| compound | symmetry | functional | result |
|---|---|---|---|
| indium tin telluride (InSnTe) | R-3m | HSE06 with spin-orbit coupling | difference between the direct and fundamental band gaps (HSE06+SOC) 0.00 eV; HSE06 energy gap without minus with spin-orbit interaction 0.13 eV; non-SOC HSE06 bandgap 0.20 eV |
| HgBH4 | P42/mnm | HSE06 with spin-orbit coupling | difference between the direct and fundamental band gaps (HSE06+SOC) 0.21 eV; HSE06 energy gap without minus with spin-orbit interaction -0.01 eV |
| CdTe | Pbca | HSE06 with spin-orbit coupling | difference between the direct and fundamental band gaps (HSE06+SOC) 0.00 eV; HSE06 energy gap without minus with spin-orbit interaction 0.26 eV |
| PdGeS3 | Pmma | HSE06 with spin-orbit coupling | difference between the direct and fundamental band gaps (HSE06+SOC) 0.25 eV; HSE06 energy gap without minus with spin-orbit interaction 0.00 eV |
| Pb9Ti5O28 | P-1 | HSE06 with spin-orbit coupling | difference between the direct and fundamental band gaps (HSE06+SOC) 0.00 eV; HSE06 energy gap without minus with spin-orbit interaction -0.01 eV |
| Ba4Ag2PbBi2Te6 | R-3m | HSE06 with spin-orbit coupling | difference between the direct and fundamental band gaps (HSE06+SOC) 0.15 eV; HSE06 energy gap without minus with spin-orbit interaction -0.36 eV; non-SOC HSE06 bandgap 0.00 eV |
| lithium indium sulfide (LiInS2) | Pnnm | HSE06 with spin-orbit coupling | difference between the direct and fundamental band gaps (HSE06+SOC) 0.05 eV; HSE06 energy gap without minus with spin-orbit interaction 0.00 eV |
| NaLiCdSnS4 | Pc | HSE06 with spin-orbit coupling | difference between the direct and fundamental band gaps (HSE06+SOC) 0.00 eV; HSE06 energy gap without minus with spin-orbit interaction 0.02 eV |
| ordered BaTa2Se1.5S2.5 | Pmc21 | HSE06 with spin-orbit coupling | difference between the direct and fundamental band gaps (HSE06+SOC) 0.04 eV; HSE06 energy gap without minus with spin-orbit interaction 0.02 eV |
| GeSe2S | P-1 | HSE06 with spin-orbit coupling | difference between the direct and fundamental band gaps (HSE06+SOC) 0.26 eV; HSE06 energy gap without minus with spin-orbit interaction 0.01 eV |
| LiTl2CuSiTe4 | C222 | HSE06 with spin-orbit coupling | difference between the direct and fundamental band gaps (HSE06+SOC) 0.02 eV; HSE06 energy gap without minus with spin-orbit interaction 0.38 eV |
| CuAlSnGeAs4 | I-4 | HSE06 with spin-orbit coupling | difference between the direct and fundamental band gaps (HSE06+SOC) 0.00 eV; HSE06 energy gap without minus with spin-orbit interaction 0.09 eV |
| HgBH3Te | Pnma | HSE06 with spin-orbit coupling | difference between the direct and fundamental band gaps (HSE06+SOC) 0.02 eV; HSE06 energy gap without minus with spin-orbit interaction 0.07 eV |
| CuGaSnGeAs4 | I-4 | HSE06 with spin-orbit coupling | difference between the direct and fundamental band gaps (HSE06+SOC) 0.00 eV; HSE06 energy gap without minus with spin-orbit interaction 0.10 eV |
| FrMoO3F | P4bm | HSE06 with spin-orbit coupling | difference between the direct and fundamental band gaps (HSE06+SOC) 0.00 eV; HSE06 energy gap without minus with spin-orbit interaction 0.00 eV |
| potassium phosphide (K7P3) | R-3m | HSE06 with spin-orbit coupling | difference between the direct and fundamental band gaps (HSE06+SOC) 0.00 eV; HSE06 energy gap without minus with spin-orbit interaction 0.02 eV |